Task: estimate the RPBE//r2SCAN+rVV10 result for the reaction O-Ni(iPr-amd)* + H2S → O-Ni(SH)* + HiPr-amd (co-reactant's ligand exchange; following O-H* + Ni(iPr-amd)2 → O-Ni(iPr-amd)* + HiPr-amd; the grafted Ni is bonded to one O and one OH of the surface; iPr-amd = N,N'-diisopropylacetamidinato) on α-cristobalite SiO₂(101) terminated by 4.9 non-geminal single silanol groups per nm² (surface cell area 1.63 nm²) (remark: r2SCAN+rVV10 missed its lab check on barriers; a lower path may exist; a spin crossing wasn't calculated; the reference surface isn't in its lowest form; the reference surface relaxed to a lower form).
Answer: activation barrier (from the adsorbed state) 1.05 eV, transition-state energy (relative to the separated reactants) 0.68 eV, reverse barrier (from the adsorbed products) 1.17 eV and overall barrier (largest rise from any state to a later one, desorption included) 1.05 eV

Task: estimate the PBEsol on HSE06 geometries result for substitutional C neighboring substitutional Te in diamond cubic Si (space group #227) (charge +1, spin 1/2, about C3v symmetry, nucleus: Si with 4 Si at 2.36 Å, 9.24 Å from the atom with the most spin, mean of 3 alike) (remark: sensitive to the k-mesh; the isotropic part lacks core polarization).
Answer: isotropic ²⁹Si hyperfine coupling a -4.24 MHz and axial ²⁹Si hyperfine coupling b (A∥ = a + 2b) 0.17 MHz

Q: What does r2SCAN give for interstitial Ta in α-Al2O3 (space group R-3c) (net spin 2 μB at charge -1 and 1 μB at charge -2, in a metastable form at charge -1) (remark: one charge is never the lowest (negative U); such barriers missed their lab check, and real ones can be far lower)?
A: The classical capture barrier from the configuration-coordinate curves (electron capture at charge -1) is 0.12 eV and the Marcus capture barrier (electron capture at charge -1) is 0.11 eV.

Task: estimate the transition-state theory with Eckart tunneling on PW6B95-D3(BJ)//ωB97X-D3(BJ) result for the protonolysis reaction Hf(CH₃O)₄(g) + PH₃(g) → Hf(CH₃O)₃(PH₂)(g) + CH₃OH(g) (remark: the same calculation in ωB97M-V missed its lab check on rates).
Answer: log10 of the rate constant in cm³ molecule⁻¹ s⁻¹ (100 °C, high-pressure limit) -28.2, log10 of the rate constant in cm³ molecule⁻¹ s⁻¹ (200 °C, high-pressure limit) -24.9, log10 of the rate constant in cm³ molecule⁻¹ s⁻¹ (300 °C, high-pressure limit) -22.7 and log10 of the rate constant in cm³ molecule⁻¹ s⁻¹ (400 °C, high-pressure limit) -21.1

Q: What does HSE06 on r2SCAN geometries give for an H on metal at an O vacancy holding one H (charge +1) in amorphous 3:1:2 indium-gallium-zinc oxide (remark: such values missed their lab check, which had only other elements; a learned potential made the glass; some sites aren't minima in HSE06; some sites include a lasting rearrangement of the glass)?
A: The size of the quadrupole coupling C_Q of ²H (mean over 21 sites) is 0.051 MHz, the size of the quadrupole coupling C_Q of ²H (lowest of 21 sites) is 0.032 MHz, the size of the quadrupole coupling C_Q of ²H (highest of 21 sites) is 0.074 MHz and the scatter (1σ) of the size of the quadrupole coupling C_Q of ²H (over 21 sites) is 0.012 MHz.

Task: estimate the HSE06 result for a vacancy on the Si site near the SiO₂-on-4H-SiC(11̄00) interface (3-C, 1-O bonded site in 4H-SiC, 1.0 Å from interface 1) (remark: one site in one model; the defect moves or rebonds away from this site).
Answer: net spin moment (charge state +3) 1 μB, shortest distance across the vacancy, C-C (charge state +3) 1.33 Å and largest Hirshfeld spin of one atom, on C (charge state +3) 0.60 μB

Q: What does r2SCAN give for Ti at the Hf position neighboring a Si monovacancy in zircon-type HfSiO₄ (charge-state-specific ground-state geometry) (remark: the supercell may bias an open shell's anisotropy; not checked against measurements)?
A: The slope of the formation energy with tensile biaxial strain in the (001) plane (charge -3, Fermi level at the valence band top) is -47 meV/%, the slope of the formation energy with tensile strain under uniaxial stress along [100] (charge -3, Fermi level at the valence band top, minimum over orientations) is -26 meV/% and the slope of the formation energy with tensile strain under uniaxial stress along [100] (charge -3, Fermi level at the valence band top, maximum over orientations) is -19 meV/%.

Q: What does r2SCAN on r2SCAN+rVV10 geometries give for an F atom (in C4F5; bonded to C; one of 4 alike) of reacted hexafluorobutadiene (split into C4F5 (on Hf and O) and F (on Hf)) on fluorinated monoclinic HfO2(001), with 7.6 bridging F per nm² (coverage 0.95 per nm²) (remark: one of several forms of this termination; the surface is metastable, as it has a lower form; other products may be lower)?
A: The Bader charge of F (ground state) is -0.65 e, the Bader charge of F (with the core hole, counting its charge) is 0.07 e, the adsorbate's gain of Bader electrons with the core hole (which overstates the charge transfer) is 0.21 and the range of the initial-state F 1s shifts over the like atoms (highest less lowest) is 0.21 eV.